compound  case  theory  remark  intensity-weighted band centre (harmonic) [cm-1]
α-cristobalite SiO$_2$(101) slab bearing 4.9 single silanols (≡Si-OH) per square nanometer of surface  band of the O-H stretch of weakly hydrogen-bonded OH bonded to Si (the lower in wavenumber of 2 such; 2 modes per cell) at the reacting site before the step O-HfCl3* + Me2NNH2 → O-HfCl2(NHNMe2)* + HCl (earlier: HfCl4 binds at O-H and loses Cl as HCl), 1.6 nm² surface cell  PBEsol  such values missed their lab check in r2SCAN+rVV10  3518